{"compound": "TiMoCN", "space_group": "P3m1", "system": "neutral C-on-N antisite (next to 6 Mo), 32-atom cell, from the pure elements", "method": "PBEsol", "E_f [eV]": 1.2}
{"compound": "SnZr3", "space_group": "Fm-3m, No. 225", "system": "neutral Zr_{Sn}, Zr-rich environment, 32 atoms per supercell", "method": "r²SCAN+SOC", "remark": "doubtful: it includes the strain energy of another functional's geometry", "E_f [eV]": 0.5}